Calculated properties

Zr_{Al}-La_{Al} in alpha-Al2O3 (R-3c, rhombohedral) (charge 0, spin 1/2, about C3 symmetry, nucleus: O with 2 Al at 1.83 Å, 1 Zr at 2.13 Å and 1 La at 2.48 Å, 2.13 Å from the atom with the most spin, mean of 3 alike) was studied in r²SCAN on HSE06 geometries (remark: in a test radical the isotropic part was over 25% off the all-electron value), where its isotropic hyperfine parameter a for ¹⁷O equals -4.22 MHz and its anisotropic part b of the ¹⁷O hyperfine interaction (A∥ = a_iso + 2b) equals -3.69 MHz.

Si–Si bond oxidation in SiF3-SiH3 (Si cluster model) by aqueous ClO⁻ (extra explicit H2O: 3, etchant: 1 mol/L, reaction type: multistep oxidation) was studied in ωB97M-V/SMD//B3LYP-D4 (remark: this method missed its lab check; only the oxidant's O transfer was searched, and its Cl transfer may be much faster), where its gas-phase electronic energy term in the Gibbs free energy barrier ΔG‡ at 25 °C equals 124.8 kJ/mol, its implicit solvation contribution to the free energy barrier at 25 °C equals -59.2 kJ/mol, its zero-point component ΔE_ZPE of the Gibbs activation energy at 25 °C equals -11.4 kJ/mol, its thermal enthalpy correction to ΔG‡ (excluding ZPE) at 25 °C equals -3.1 kJ/mol and its activation entropy term −TΔS‡ at 25 °C equals 9.2 kJ/mol.

Within HSE06 on r²SCAN geometries, a Zn atom (bonded to 4 O at 1.89 to 2.21 Å) in amorphous Ga-Zn oxide (Ga:Zn = 1:1) (defect-free, quenched sample 4) (remark: such values missed their lab check; a learned potential made the glass) is found to have a C_Q(⁶⁷Zn) of -35.5 MHz.

H transfer from adsorbed CH2CCH to the Mo/Si-terminated tetragonal MoSi2(110) surface to give CHCCH* and H* was studied in rev-vdW-DF2 (remark: this method missed its lab check), where its transition-state energy relative to the adsorbed reactant equals 0.81 eV.

gaseous HfCl3(NiPr2) (name: trichloro(diisopropylamido)hafnium) was studied in binary-encounter-Bethe (BEB) theory on G0W0 levels//ωB97X-D3(BJ) (remark: not checked against measurements), where its σ_max (total electron-impact ionization) equals 33.7 Å² and its electron energy at the ionization cross section maximum equals 72 eV.

A C atom (bonded to 3 H and C) of intact adsorbed EtCOOH on monoclinic HfO2 (-111) surface after fluorination (18.3 × 10¹⁴ F atoms/cm²) (coverage 0.76 × 10¹⁴ cm⁻²) was studied in r²SCAN+rVV10 (remark: the surface is metastable, as it has a lower form; a bond of the surface opens), where its bond distance R(C–H) equals 1.09 Å, its bond length d(C-C) equals 1.52 Å and its height along the surface normal, measured from the adsorbate-free slab's topmost heavy atom equals 2.0 Å.

Within DLPNO-CCSD(T)/CBS//B3LYP-D4 plus ωB97M-V/SMD solvation, the aqueous cleavage of the Si-O bond of SiH2(SiH3)-OH (a cluster model of silicon) by OH⁻ (explicit solvation by 3 further H2O, 1 mol dm⁻³ etchant, by an associative mechanism) (remark: this method missed its lab check; the change with temperature is unreliable) is found to have a lg(k/s⁻¹) per bond from Eyring theory at 80 °C and c(etchant) = 1 mol/L of 3.9.

Within HSE06-D3(BJ)//r²SCAN+rVV10, the etch step (*O)2SiF2 + HCl(g) → (*O)SiClF2 + *OH (HCl breaking the Si-O back bond; once the site has reacted with 1 HF) on NH2-terminated α-cristobalite SiO2(101) at 4.9 NH2 nm⁻² (periodic slab with a lateral area of 1.63 nm²) (remark: not checked against measurements; a proton is already shared or passed in the adsorbed state; the surface is metastable, as it has a lower form) is found to have an energy change on adsorption of the intact reactant (negative if bound) of -0.69 eV.

Within PBEsol on HSE06 geometries, a C dangling bond (backed by three C, a C on a Si site of the top layer) with P in place of the C (charge 0; 0.6 Å into the 4H-SiC from the interface at the Si face (0001) of 4H-SiC; nearest its centre are P at 0.0 Å, C at 1.9 Å and C at 1.9 Å) in a stack of atomistic model 4 of SiO2 on the basal planes of 4H-SiC (remark: atoms' shifts narrowly missed their lab check; one small model of the interface) is found to have a mean initial-state C 1s core-electron binding energy shift (ΔCEBE) induced by the defect on 3 atoms lying 1.9 Å from its centre of -0.22 eV, a mean initial-state Si 2p core-electron binding energy shift (ΔCEBE) induced by the defect on 6 atoms lying 3.1 Å from its centre of -0.02 eV, a mean initial-state Si 2p core-electron binding energy shift (ΔCEBE) induced by the defect on 3 atoms lying 3.2 Å from its centre of 0.05 eV, an initial-state C 1s BE with the defect minus that without it, for one atom 3.3 Å from the defect center of 0.10 eV, a mean initial-state O 1s core-electron binding energy shift (ΔCEBE) induced by the defect on 2 atoms lying 3.3 Å from its centre of 0.00 eV and an initial-state O 1s BE with the defect minus that without it, for one atom 3.4 Å from the defect center of 0.00 eV.

The recoil ejection of P from the surface of clean GaP(110) (outward normal impulse on the phosphorus atom, bound to the surface via 4 gallium neighbors and recessed 2.13 Å from the highest atom, 1.25 nm² simulation cell at 0 K) was studied in r2SCAN (remark: on a coarse k-mesh that may miss the band edges), where its calculated band gap E_g of the slab prior to recoil equals 1.87 eV.

Within r2SCAN, an In atom (neighbours O at 2.05, 2.06, 2.10, 2.27 and 2.30 Å; nearest metal Ga at 2.90 Å; 3.81 Å from the defect) at an O vacancy (charge +1; the missing O was bonded to 1 In and 2 Ga; nearest metals Ga at 1.6 Å, In at 2.1 Å, Ga at 2.8 Å, In at 3.4 Å and Ga at 3.5 Å) in indium gallium oxide (amorphous, 1 In per 1 Ga) (remark: a learned potential made the glass) is found to have a site-projected s spin magnetisation (PAW sphere) of 0.004 electrons, a l = 1 projected spin population in the atom's PAW augmentation sphere of 0.002 electrons and a spin-up minus spin-down d occupation in the atom's PAW sphere of 0.000 electrons.

the reaction Ru(cymene)(chd)* → Ru(cymene)* + chd* on Ru(0001) precovered with 5.7 NH per nm² (1.59 nm² cell, chd: 1,3-cyclohexadiene, cymene: p-cymene) was studied in RPBE//rev-vdW-DF2 (remark: the barrier may be too high, as the path starts above the reactants' lowest state; the clean surface's value is doubtful; it binds differently on the clean surface), where its transition-state destabilization relative to the clean surface, both energies referenced to the gas (positive = less stable) equals 2.06 eV.

Mn on Si's site in Si2N2O (Cmc21) (net spin 2 μB at charge +1 and 3 μB at charge 0) was studied in DD-r²SCAN, where its mass-weighted lattice relaxation ΔQ between the +1 and 0 charge states equals 1.69 amu^½ Å and its largest shift in atomic position between the relaxed +1 and 0 charge states equals 0.26 Å.

Within rev-vdW-DF2 with spin-orbit coupling, the bilayer with SnS2 below and ZrSSe above, AbC AcB stacking, ZrSSe layered Se-Zr-S from the bottom (site order bottom to top, uppercase = anion, coherently strained layers) (remark: not checked against measurements) is found to have a vacuum-aligned VBM at Γ (upper-side vacuum) of -5.829 eV, a layer-projected weight of the valence band maximum (VBM) on layer 1 from the bottom of 0.00 %, a layer-projected weight of the valence band maximum (VBM) on layer 2 from the bottom of 100 %, an E_CBM(M) − E_vac (top side) of -5.455 eV, a layer-projected weight of the conduction band minimum (CBM) on layer 1 from the bottom of 38 % and a layer-projected weight of the conduction band minimum (CBM) on layer 2 from the bottom of 62 %.

Within r2SCAN, P on the Si site at the (103)[010] symmetric tilt grain boundary in C11b WSi2 (1.00 nm² per solute atom) (remark: not checked against measurements) is found to have a ΔE_seg for the lowest-energy segregation site, bulk WSi2 substitutional reference (negative = attractive) of -0.13 eV.

Within rev-vdW-DF2, the band of the symmetric Si-H stretch of SiH3 bonded to Ge (one mode per cell) at the reacting site after the step SiH3CH3(g) → SiH3* + CH3* (at the two atoms of one dimer (bare Si and bare Ge)) on otherwise hydrogen-saturated 2×1 silicon (001) surface (lateral cell size 2.4 nm²) (remark: the product may have lower forms) is found to have a harmonic frequency of 2126 cm-1.

The etch step (*N)2(*NH)SiH + HCl(g) → (*N)2(*NH)SiCl + H2(g) (HCl replacing H) on β-Si3N4(0001) slab capped with 6.0 NH2/nm² and 6.0 NH/nm² (periodic slab with a lateral area of 1.50 nm²) was studied in transition-state theory on rev-vdW-DF2//r²SCAN+rVV10 (remark: r2SCAN+rVV10 missed its lab check on barriers; a higher saddle may lie on the way), where its log10 of the forward rate per vacant site (s⁻¹) from the gas at a reactant partial pressure of 1 Torr and 250 °C equals -5.2 and its log10 of the forward rate per vacant site (s⁻¹) from the gas at a reactant partial pressure of 1 Torr and 600 °C equals -1.8.

The reaction Y-O + NH3 → Y-NH2 + H-O of one molecule with one Y-O bond in Y2Si2O7 with an amorphous structure (one representative bond of length 2.37 Å between the attacked Y (bound to 7 O) and the departing O (bound to 1 Si and 2 Y, at 87° and 129° to the bond)) was studied in PBE0-D3(BJ) on r²SCAN+rVV10 geometries (remark: a learned potential made the glass), where its calculated HOMO–LUMO gap at Γ of the initial molecule-free cell equals 6.63 eV and its calculated E_g (supercell, Γ, pre-reaction complex) equals 7.00 eV.

CH3NC(CH3)NCH2* dissociation to CH3NC(CH3)NCH* + H* on the RuAl(110) surface exposing both Al and Ru was studied in optB88-vdW//rev-vdW-DF2 (remark: the same calculation in rev-vdW-DF2 missed its lab check), where its transition-state energy relative to the adsorbed reactant equals 0.10 eV and its apparent activation energy relative to the gas-phase reactant equals -2.94 eV.

the reaction CF3C(O)CCOH* → CF3C(O)CCO* + H* on Rh(100) was studied in harmonic transition-state theory on rev-vdW-DF2 (remark: this method missed its lab check on barriers), where its log10 of the forward rate constant in s⁻¹ at 200 °C equals 2.5, its log10 of the forward rate constant in s⁻¹ at 300 °C equals 4.5, its log10 of the forward rate constant in s⁻¹ at 400 °C equals 5.8, its log10 of the reverse reaction rate per site in s⁻¹ at unit coverages and 300 °C equals 3.4 and its log10 of the reactive uptake coefficient per gas-surface collision at T = 300 °C equals 0.0.

Within CCSD(T)//ωB97X-D3(BJ), the gas-phase reaction ScCl2I + HI → ScClI2 + HCl (remark: the same calculation in ωB97M-V missed its lab check on transition metals' reaction enthalpies) is found to have a Δ_rH(298 K) of 8.5 kJ/mol.

Within ωB97X-D3(BJ), the reactant complex of the gas-phase abstraction Mo(PhMe)2 + CH3 → Mo(cyclo[C(CH2)CHCHCHCHCH])(PhMe) + CH4 (total electron spin 1/2) is found to have a C-H bond length (bond that breaks during the reaction) of 1.10 Å, a MBO(C–H) for the bond broken during the reaction of 0.96, a separation of the carbon and hydrogen atoms between which the reaction forms a bond of 5.17 Å and a C–H Mayer BO (bond made in the reaction) of 0.00.

Within RPBE on r²SCAN geometries, potassium diffusing by the vacancy mechanism in RuSi (Pm-3m, cubic) (Si sublattice, paired with V_Si, rich limits at the elemental references or the onset of spontaneous vacancy formation, other compounds not considered) (remark: the same calculation in r2SCAN missed its lab check; may not be converged with the cell's size; diffusion in real samples may be far faster) is found to have a Q with thermal equilibrium vacancies (Ru-rich limit) of 1.80 eV and a Q with thermal equilibrium vacancies (Si-rich limit) of 2.27 eV.

one magnesium atom incorporated on the titanium sublattice of TiSi at 3.1 Å below the Si/Ti-terminated (210) face (axes b < c < a) was studied in rev-vdW-DF2, where its height h of Mg above the top atoms of the bare surface equals -3.03 Å, its shift of Mg from its lattice site equals 0.12 Å, its shortest Mg–Si distance equals 2.61 Å, its shortest Mg–Ti distance equals 2.98 Å, its Mg Bader charge equals 1.52 e and its largest host-lattice atomic displacement u_max equals 0.17 Å.

a bilayer of MoSSe (S-Mo-Se from the bottom) on MoSSe (Se-Mo-S from the bottom) sliding from AbA BcB to AbA CaC stacking (at +2% biaxial strain, sites lettered from the bottom, anions in capitals) was studied in rev-vdW-DF2 (remark: the same calculation in r2SCAN+rVV10 missed its lab check; sensitive to the choice of valence shells), where its FK-model width of a shear domain boundary equals 3.42 nm.

The etch step CF4(g) → CF3 (on 3 Ta) + F (on 3 Ta) (CF4 breaking its C-F bond) on clean tantalum-terminated θ-TaN(0001) surface (lateral cell area of 0.89 nm²) was studied in transition-state theory on r²SCAN+rVV10 (remark: not checked against measurements; a structure isn't fully relaxed; its electronic state is in doubt; the surface is metastable, as it has a lower form), where its base-10 logarithm of the forward rate per unoccupied site in s⁻¹, from the gas at 1 Torr, 25 °C equals -9.3, its base-10 logarithm of the forward rate per unoccupied site in s⁻¹, from the gas at 1 Torr, 250 °C equals -3.9, its base-10 logarithm of the forward rate per unoccupied site in s⁻¹, from the gas at 1 Torr, 600 °C equals -0.8, its base-10 logarithm of the forward rate constant in s⁻¹ at 25 °C, with the adsorbed state as the initial state equals -2.3 and its base-10 logarithm of the forward rate constant in s⁻¹ at 250 °C, with the adsorbed state as the initial state equals 4.1.

An O atom (in CH2O; bonded to C, and to 2 Pt of the surface) of the adsorbed product of the step OMe* → H2C=O* + H* (earlier: OMe is adsorbed alone) on pristine Pt(111) (coverage 0.94 × 10¹⁴ cm⁻²) was studied in RPBE ΔSCF on r²SCAN+rVV10 geometries (remark: not checked against measurements; the program warned about the relaxation's electronic state; the product may have lower forms), where its core-level O 1s binding-energy shift (relative to O bonded to H and C in gaseous MeOH, after adding the adsorbate-free surface's work function) equals -3.20 eV.

Hf_{Al}-Hf_{Al} in 2H-AlN (charge +1, spin 1/2, about Cs symmetry, nucleus: Al with 4 N at 1.85 to 1.90 Å, 3.24 Å from the atom with the most spin) was studied in r²SCAN on HSE06 geometries, where its e²qQ/h of ²⁷Al equals -3.62 MHz and its Voronoi spin population of the atom equals 0.007 electrons.

Within r²SCAN on r²SCAN+rVV10 geometries, a surface O atom (bonded to H and 2 La, and to Ta of the adsorbate; 0.1 Å above the adsorbate-free surface's top heavy atom) beside the adsorbed product of the step O-Ta(NtBu)(NEt2)2* + H2O → O-Ta(NtBu)(NEt2)(OH)* + HNEt2 (earlier: Ta(NtBu)(NEt2)3 binds at O-H and loses NEt2 as HNEt2) on hydroxylated hexagonal La2O3(0001), with 10.0 OH per nm² (coverage 0.83 per nm²) (remark: one of several forms of this termination; the surface is metastable, as it has a lower form; the product may have lower forms) is found to have an initial-state Bader charge of O (no core hole) of -1.31 e.

Within r2SCAN, an O atom (bonded to 3 Ga; 2.39 Å from the defect) at interstitial H (charge -1; as H on metal; nearest metals Ga at 1.6 Å, Ga at 1.9 Å, Ga at 2.6 Å, Ga at 2.9 Å and Ga at 3.0 Å) in amorphous In-Ga oxide (In:Ga = 1:5) (remark: not checked against measurements; a learned potential made the glass; usually not the lowest form at this charge; without the cell's charged background, about 0.2 eV higher per unit of positive charge; with the core hole its sign may differ) is found to have an initial-state O 1s core-level shift (CLS) from the mean O binding energy in the defect-free film of 0.07 eV and an initial-state O 1s core-level binding energy shift relative to the same atom in the defect-free structure of -0.70 eV.

an O vacancy with added 2 H near the interface of orthorhombic Hf0.5Zr0.5O2(100) on amorphous Al2O3 (0.0 Å into the amorphous Al2O3 from interface 1) was studied in r2SCAN (remark: one site in one model; a lower structure may be missing; the passivant doesn't stay bonded at the defect; a nearby site is lower; a lower state of another sort isn't counted; its depth differs with its charge; not checked against measurements), where its binding energy (positive if bound) relative to 2 free H atoms (Fermi level at the VBM of orthorhombic Hf0.5Zr0.5O2) equals 8.97 eV.

the aqueous equilibrium [Ru(C6H4O2)2(H2O)2]⁻ + C6H4O2²⁻ ⇌ [Ru(C6H4O2)3]³⁻ + 2 H2O (ligand, in any protonation state: catecholate) was studied in ωB97M-V/SMD//B3LYP-D4 with no outer waters (remark: this method missed its lab check; the method's mean absolute error on like measurements is 9.3 log units), where its log10 K_assoc at T = 25 °C equals 20.2 and its standard Gibbs free energy of reaction at 25 °C equals -115.1 kJ/mol.